Calculated properties

Compound, Symmetry, Functional, Remark, Energy of mixing from PdSe2 and PtSe2 in the Pbca structure [meV/atom]
PdPtSe₄ (palladium platinum selenide), P2₁/c, LDA, doubtful: it includes the strain energy of another functional's geometry, -3.105